Calculated properties

thermal ALD of Pt on Pt(111) with a Pt(CH3)2(cod) pulse, a CH3CH2I pulse and a final H2 pulse per cycle, doses: 10 Pa for 2 s then 100 Pa for 10 s then 100 Pa for 10 s, with 5 s purges, cod: 1,5-cyclooctadiene / a mean-field microkinetic model on rev-vdW-DF2 (worse than guessing on published processes) (remark: this model missed its lab check; the precursor already loosens a ligand as it lands; the model has no sink for the precursor's carbon, so any that stays limits growth; by-products leave only because the model's crowding weakens their binding; self-limited growth, with solid C favoured) / net growth per cycle (GPC) of Pt at 300 °C: 0.34 atoms/nm² / net growth per cycle (GPC) of Pt at 400 °C: 2.2 atoms/nm²
zinc-blende ZnS (F-43m), Au on Zn's site, net spin 2 μB at charge +1 and 1 μB at charge 0 / DD-r²SCAN (remark: such values missed their lab check) / vertical emission energy for radiative capture of an electron by the defect in charge state +1: 3.22 eV / vertical optical ionization energy, electron to the conduction band, initial charge state 0: 3.75 eV / vertical emission energy for radiative hole capture at charge state 0: 0.19 eV / E_abs for hole photoemission to the valence band from q = +1 (vertical): 0.71 eV
fluorinated (0001)-oriented alpha-phase Al2O3, fluorine areal density 15.3×10¹⁴ cm⁻², ligand transfer F* + CH3COCl → Cl* + CH3COF, which hands Cl to a top Al atom (originally bonded to 3 O and 3 F), lateral cell area of 1.37 nm² / RPBE//r²SCAN+rVV10 (remark: not checked against measurements; a surface atom is also pulled from its site) / reaction energy before product desorption, relative to the separated reactants: 2.04 eV
Ti48Si12N40 in amorphous form, quenched from the liquid, stationary atoms / LDA + Kubo-Greenwood on PBEsol geometries (remark: the same calculation in r2SCAN missed its lab check on glasses; quenched so fast that a real film may be bonded otherwise; a learned potential made the glass) / electrical resistivity in the T → 0 limit: 242 μΩ cm
interstitial O near the interface of SiO2 on the polar faces of 4H-SiC (model 3), 4.6 Å into the 4H-SiC from interface 1, the Si face, (0001), of 4H-SiC against SiO2, bonded to 1 C + 1 Si at charge 0, bonded to 3 Si at charge -2 / HISS (remark: one site in one model; the same calculation in HSE06 missed its lab check) / disproportionation energy U_eff for 2 D^q → D^(q+1) + D^(q−1), q = -1: -1.51 eV
Mo(110)(2×1)-O at half-monolayer coverage, threefold-hollow sites, one impact of a neutral 35 eV Ar atom, incident along the normal, on a line that passes 0.97 Å from Mo 0.1 Å below the top and 1.70 Å from Mo at the top, slab at 0 K, depths below the host's highest atom, negative above it / r²SCAN molecular dynamics (remark: one trajectory, not a mean) / slab KE at t = 136.6 fs: 5.92 eV / slab KE at t = 346.6 fs: 6.73 eV
amorphous SiO2 surface model (OH coverage = 4.1 nm⁻²), band of the skeletal bend at N bonded to two C and Si (mixed with the skeletal bend at Si bonded to two C, N and O; one mode per cell) at the reacting site after the step O-H* + SiMe3(NEt2) → O-SiMe2(NEt2)* + CH4, lateral cell size 1.5 nm² / r²SCAN+rVV10 (remark: one small patch, and a learned potential made the glass; the product may have lower forms) / proportion of the band due to the named motion: 36 %
unsaturated Si bond on an Si atom bonded to one Ge, one O and one Si near the interface of HfO2/SiO2 on Si0.75Ge0.25(001) with the in-plane lattice constant of Si, 0.6 Å into the Si0.75Ge0.25 from interface 1, the upper (001) face of Si0.75Ge0.25 against SiO2, total charge 0, reaction: Si-F → bare Si + F in a nearby bond / HSE06 + transition-state theory with a kT/h prefactor (remark: one path at one site in one model; more than one step, with one saddle converged; a lower spin state wasn't relaxed; not checked against measurements) / log₁₀ k₊ (k₊ in s⁻¹) at 125 °C: -25.3 / log₁₀ k₊ (k₊ in s⁻¹) at 400 °C: -9.5 / log10 of the reverse rate per second at 125 °C: 3.9 / log10 of the reverse rate per second at 400 °C: 7.8
Ti5Si3 (P63/mcm), Ar migration by the interstitial mechanism, in the fastest direction, along [001] / RPBE + harmonic transition-state theory on rescaled r²SCAN geometries and vibrations (remark: not checked against measurements; one saddle of the network is mostly a move of host atoms, with an assumed prefactor) / log10 of the diffusion coefficient in m²/s at 100 °C: -32.3 / log10 of the diffusion coefficient in m²/s at 400 °C: -20.9 / log10 of the diffusion coefficient in m²/s at 800 °C: -15.7 / activation energy for diffusion from the Arrhenius slope at 400 °C: 1.88 eV / common logarithm of the diffusion frequency factor D₀ in m²/s at 400 °C: -6.8
NiCp(NO) adsorbed on Ni/Si-terminated NiSi(111) precovered with 7.8 Ni per nm², simulation cell of 1.16 nm² in the surface plane / optB88-vdW//rev-vdW-DF2 (remark: the same calculation in rev-vdW-DF2 missed its lab check on clean surfaces; it binds differently on the clean surface) / ΔE_ads relative to the clean surface (positive = weaker adsorption): -0.36 eV
gaseous CoHCl2, name: dichlorohydridocobalt / G0W0@ωB97X-D3(BJ)//ωB97X-D3(BJ) (remark: not checked against measurements) / IE of occupied level 1, numbered from the top with degenerate levels merged: 10.8 eV / IE of occupied level 2, numbered from the top with degenerate levels merged: 11.3 eV / IE of occupied level 3, numbered from the top with degenerate levels merged: 11.5 eV / IE of occupied level 4, numbered from the top with degenerate levels merged: 11.9 eV / IE of occupied level 5, numbered from the top with degenerate levels merged: 12.0 eV / IE of occupied level 6, numbered from the top with degenerate levels merged: 12.2 eV
reaction Ru(tmm)(CO)3* → Ru(CH2C(CH)CH2)(CO)3* + H* on Al-terminated RuAl(100) precovered with 16.1 H per nm², 1.61 nm² cell, tmm: trimethylenemethane / harmonic transition-state theory on rev-vdW-DF2 (remark: this method missed its lab check on clean surfaces' barriers; may be too fast, as any rise to the separated fragments isn't counted) / log10 of the forward rate coefficient in s⁻¹ at 200 °C: 1.5 / log10 of the forward rate coefficient in s⁻¹ at 300 °C: 3.6 / log10 of the forward rate coefficient in s⁻¹ at 400 °C: 5.1